First-principles data

With r2SCAN on r2SCAN+rVV10 geometries, we obtain for a surface Zr atom (bonded to 6 O, and to N of the adsorbate; 1.1 Å below the adsorbate-free surface's top heavy atom) beside the adsorbed product of the step O-H* + Ta(NtBu)(NEt2)3 → O-Ta(NtBu)(NEt2)2* + HNEt2 on (-111)-oriented monoclinic ZrO2 after surface hydroxylation (4.5 × 10¹⁴ OH/cm² in bridging sites) (coverage 0.75 per nm²) (remark: the product may have lower forms) a ground-state QTAIM charge of Zr of 2.65 e and a Bader charge on Zr in the core-hole state, including the charge of the hole of 2.65 e.